Formula; Symmetry; System; Method; Remark; Result
SiOCH₃* → CH₃O* + Si* step on the Si-terminated TaSi₂(101̄2) slab; -; -; optB88-vdW//rev-vdW-DF2; the same calculation in rev-vdW-DF2 missed its lab check; forward activation barrier from the adsorbed reactant 0.78 eV
H2O adsorbed on 4H-SiC(0001), with one OH on each top Si atom; -; coverage 1.02 per nm², intact; RPA@PBEsol//r²SCAN+rVV10; "not checked against measurements; an idealized termination"; adsorption energy, negative when adsorption is favourable -0.30 eV
adsorbed N₂ on the distorted bare c-TaN(100) surface; -; coverage 0.65 per nm², intact; rev-vdW-DF2; "the same calculation in r2SCAN+rVV10 missed its lab check; the thin slab distorts; the surface is metastable, as it has a lower form"; adsorption energy, negative when adsorption is favourable -0.52 eV
monoclinic HfO₂; P2₁/c, #14; Al_Hf-Sn_Hf associate, charge -1; DFT (r2SCAN); -; "q_Bader(Hf) for one atom 3.0 Å from the defect center 2.64 e; Bader charge of one O atom 3.1 Å from the defect center (lower value of the 2 types at that distance) -1.42 e; partial charge q from Bader analysis of one O atom 3.1 Å away from the defect center, the higher in signed value of 2 types there -1.30 e; q_Bader(O) for one atom 3.2 Å from the defect center -1.30 e; q_Bader(O) for one atom 3.4 Å from the defect center -1.42 e; q_Bader(O) for one atom 3.9 Å from the defect center -1.40 e"
gaseous Ca(C9H19N4)2 (C9H19N4 has SMILES CC(=CC(C)=NN(C)C)[N-]N(C)C); -; from the crystal with space group P21/c, 4 formula units per primitive cell; rev-vdW-DF2; -; "μ 1.80 D; average Ca–N bond length 2.356 Å"
gas-phase dissociation Hf(CF3)(OMe)3⁺ (rearranged) → Hf(OMe)3 + CF3⁺; -; -; ωB97M-V//ωB97X-D3(BJ); not checked against measurements; reaction energy for dissociation at 0 K 3.83 eV
α-cristobalite SiO2(101) with 4.9 single silanols per nm²; -; band of the C-H stretch of CH bonded to two C and Hf (5 modes per cell) at the reacting site after the step O-H* + HfCp(NMe2)3 → O-Hf(C5H5)(NMe2)2* + HNMe2, 1.6 nm² cell; DFT-PBEsol; "not checked against measurements; the product may have lower forms"; I_IR per cell (E ⊥ surface) 9.0 km/mol
Mo((CH3)3CN)2(CH3NCH2)(N(CH3)2) adsorbed on Si-terminated tetragonal MoSi2(112); -; -; RPBE//rev-vdW-DF2; the same calculation in rev-vdW-DF2 missed its lab check; formation energy taking Mo(s), CH₄(g), NH₃(g) and H₂(g) as the reference states 13.22 eV
hydrogen interstitial defect in a-In-Ga-O, In/Ga = 2/1; -; 180-atom sample no. 3, Fermi level at the conduction band minimum, against ½H2; DD-PBE0; "a learned potential made the glass; not checked against measurements"; "E_f at the most stable site (q = +1) -1.10 eV; minimum formation energy across sites in the -1 charge state, excluding non-hydride configurations at -1 0.68 eV"
the gas-phase reaction Ge(OtBu)4 → Ge(OH)(OtBu)3 + Me2C=CH2; -; -; r²SCAN-D4//PBE0-D3(BJ); not checked against measurements; 298 K reaction enthalpy 66.7 kJ mol⁻¹
gas-phase dissociative electron attachment e⁻ + Cu(vtms) → Cu⁻ + SiMe3(vinyl); -; vtms: vinyltrimethylsilane; B2GP-PLYP-D3(BJ)//ωB97X-D3(BJ); not checked against measurements; minimum energy thermochemically required for the reaction at 0 K -0.66 eV
Si₃N₄ on (001)-oriented Si; -; "N atom (bonded to 3 Si at 1.68 to 1.87 Å; 0.0 Å from the defect's centre; 0.7 Å into the Si from the interface) at an N dangling bond (backed by two Si) (charge +1; 0.7 Å into the Si from the interface) in a stack"; HSE06 ΔSCF; "atoms' shifts narrowly missed their lab check; one small model of the interface"; N 1s chemical shift relative to the same atom in the absence of the defect 0.20 eV
the second intermediate in the aqueous cleavage of the Si-N bond of Si(NH2)3-NH2 (a cluster model of silicon nitride) by H3PO4 with H3O⁺; -; "3 further explicit waters, etchant at 1 mol/L, its parts already together, associative path; at this point: adduct"; B3LYP-D4/C-PCM; -; "Si(central)–N(leaving) bond length 1.741 Å; Si-O bond length (entering group) 1.880 Å; angle between the newly bound group and the leaving group at the reaction center 91 °"
silicon nitride wet-etch step in which aqueous HF with HCl breaks the Si-N bond of the model cluster Si(NHSiH₃)₂(OH)-NHSiH₃; -; 3 further explicit waters, etchant at 1 mol/L, its parts already together, an alternative to the lowest path found, associative path; r²SCAN-D4/SMD//B3LYP-D4; "this method missed its lab check; ωB97M-V's Si-N barriers are far below those from measured etch rates"; maximum Gibbs energy rise from the reactants or any minimum to a later transition state at 25 °C 31.8 kJ mol⁻¹
gas-phase dissociative electron attachment e⁻ + Zn(allyl)Cl → Zn(allyl) + Cl⁻; -; -; CCSD(T)//ωB97X-D3(BJ); not checked against measurements; minimum energy thermochemically required for the reaction at 0 K 1.10 eV
LiRhGa₂; Fm3̄m, #225; (001) top surface, current in that plane and perpendicular to [110], single crystal with fully diffuse surfaces; r²SCAN + a Boltzmann size-effect model; "not checked against measurements; its bulk resistivity comes from a calculation that missed its lab check"; "thin-film resistivity at 295 K and 5 nm thickness 25.8 micro-ohm cm; thin-film resistivity at 295 K and 10 nm thickness 21.0 micro-ohm cm; thin-film resistivity at 295 K and 20 nm thickness 18.6 micro-ohm cm"
Li₃Ga₂; R3̄m, #166; r2SCAN structure; HSE06 + Boltzmann transport with a constant mean free path; not checked against measurements; "three-axis average of the transverse orbital MR at a field-mean free path product of 100 T nm 0.93 %; three-axis average of the transverse orbital MR at a field-mean free path product of 1000 T nm 18 %; ordinary (orbital) longitudinal magnetoresistance averaged over three axes at a field–mean-free-path product of 100 T nm 0.36 %; ordinary (orbital) longitudinal magnetoresistance averaged over three axes at a field–mean-free-path product of 1000 T nm 13 %"
stack of nitrided SiO2 on Si(001); -; interface 1; HISS; "one small model of the interface; the same calculation in HSE06 missed its lab check"; "valence band discontinuity, E_v(Si) − E_v(amorphous SiO₂) 4.31 eV; ΔE_C = E_C(a-SiO₂) − E_C(Si) 2.83 eV"
bare a-InGaZnO₄; -; "surface O atom (bonded to Ga and In, and to Al of the adsorbate; 0.3 Å below the adsorbate-free surface's top heavy atom) beside intact adsorbed AlCl3, coverage 0.86 per nm²"; r²SCAN on r²SCAN+rVV10 geometries; one small patch, and a learned potential made the glass; "Q_Bader of O (ground state) -1.38 e; Bader charge on core-ionised O, counting the hole's positive charge -0.83 e"
a-Al₂O₃ (7.2 OH/nm²); -; "reaction O-H* + Mo(NMe2)4 → O-Mo(NMe2)3* + HNMe2 (Mo(NMe2)4 = tetrakis(dimethylamido)molybdenum) at a full inhibitor layer of bis(dimethylamino)dimethylsilane (bound by SiMe2(NMe2)2 + H* → SiC4H12N* + C2H7N; 1.8 per nm²), less one molecule per cell,, 1.11 nm² cell, gas at 10 Pa"; transition-state theory on HSE06-D3(BJ)//r²SCAN+rVV10; "not checked against measurements; an unconfirmed saddle; one patch of a glass that a learned potential made; the slab has a lower form; with estimated vibrations"; "log10 of the backward rate constant (s⁻¹) at 250 °C 7.4; log10 of the reaction probability per surface collision at 250 °C -2.8"
otherwise hydrogen-covered silicon (110) surface; -; reaction Si2H6(g) → SiH3* + SiH3* (dissociative adsorption) at two bonded surface atoms (bare Ge and bare Ge), 1.25 nm² cell; rev-vdW-DF2//r²SCAN+rVV10; r2SCAN+rVV10 missed its lab check on barriers; "E_a from the adsorbed state 0.85 eV; energy of the transition state above the separated reactants 0.46 eV; barrier for the reverse reaction 2.22 eV; overall kinetic barrier (largest cumulative energy climb between any state and a later one) 0.85 eV"
polar orthorhombic (Pca21) ZrO2 with Ga on 6.25% of the cation sites and compensating vacancies on 1.56% of the O sites; -; (111) film at +1% biaxial strain, one quasi-random Zr30Ga2O63 cell, single domain, axis 1 the long one and 3 along the polarization as counted from fluorite; DFT (r2SCAN); not checked against measurements; "elastic constant C44 69 GPa; elastic constant C55 49 GPa; elastic constant C66 88 GPa"
Pd2B; Pnnm; r2SCAN structure, axes c < a < b; DFT-PBEsol; -; average Fermi velocity 7.78 ×10⁵ m/s
bare Mo(110); -; "reaction Mo-[C3H7Si]* + MoCl5 → Mo-MoCl4* + [C3H7Si]Cl at a full inhibitor layer of trichloro(propyl)silane (bound by Si(nPr)Cl3 → SiC3H7* + 3 Cl*; 2.0 per nm²), 1.54 nm² cell"; r²SCAN+rVV10; "not checked against measurements; other bonds change too"; "ΔE_r for forming the adsorbed products from the non-interacting reactants -1.79 eV; reaction energy to the fully separated products, referenced to the separated reactants 0.31 eV"
gaseous Mo(CO)4(NMe3)⁻; -; doublet, anion of: tetracarbonyl(trimethylamine)molybdenum; ωB97X-D3(BJ); -; ZPVE 4.237 eV
the first intermediate in the aqueous cleavage of the Si-N bond of Si(NH2)2F-NHSiH3 (a cluster model of silicon nitride) by HO2⁻ (keeping its O-O bond); -; "3 further explicit waters, etchant at 1 mol/L, associative path; at this point: adduct"; ωB97M-V/SMD//B3LYP-D4; -; "Wiberg bond index of the Si–N bond to the leaving group 0.71; intrinsic atomic orbital (IAO) charge on the Si center 1.77 e; intrinsic atomic orbital (IAO) charge of the departing nitrogen -1.19 e; Wiberg bond order (WBO) of the new silicon–oxygen bond 0.47"
In-Ga-O in the amorphous phase (In:Ga at. ratio 3:1); -; "In atom (bonded to 6 O; 3.82 Å from the defect) at an O vacancy holding one H (charge +1; as H on metal; the missing O was bonded to 2 In and 2 Ga; nearest metals Ga at 2.0 Å, In at 2.1 Å, Ga at 2.3 Å, In at 2.7 Å and Ga at 3.3 Å)"; DFT (r2SCAN); "such values missed their lab check, which had only other elements; a learned potential made the glass"; "¹¹⁵In NMR quadrupolar coupling parameter C_Q 311 MHz; quadrupolar asymmetry 0.72"
Cu on Se's site in free-standing monolayer 2H-WSe2; -; -; r²SCAN+rVV10; -; stable charge state at midgap Fermi level 0.00 e
Al₂O₃/InP(001) stack (In-terminated substrate); -; "O atom (bonded to 3 Al at 1.78 to 1.94 Å; 6.0 Å into the amorphous Al2O3 from the interface) in a stack"; HSE06 ΔSCF; "atoms' shifts narrowly missed their lab check; one small model of the interface"; ΔE_B(O 1s) referenced to the average line position inside the a-Al₂O₃ layer 0.61 eV
dissociation of adsorbed MoOCl₂ into MoOCl* and Cl* on Si-terminated Mo₃Si(110); -; -; rev-vdW-DF2; this method puts whole depositions too far uphill; reaction energy for separately adsorbed reactants and products -0.03 eV
SrNiGe₂; Cmcm, #63; r2SCAN structure, axes c < a < b; HSE06 + Boltzmann transport with a constant mean free path; "the same calculation in r2SCAN missed its lab check; so anisotropic that a polycrystal's value can lie far from the mean"; "Hall carrier concentration n_H at 295 K (from the magnitude of the mean R_H) 5.33 ×10²² cm⁻³; Hall mobility at 295 K divided by the mean free path in nm 0.818 cm² V⁻¹ s⁻¹"
bare Ru(0001) surface; -; reaction AlMe2(OiPr) → AlMe(OiPr)* + Me* (AlMe2(OiPr) = isopropoxodimethylaluminium), 1.01 nm² cell; RPBE//r²SCAN+rVV10; not checked against measurements; ΔE_r for forming the adsorbed products from the non-interacting reactants, with the surface annealed -0.88 eV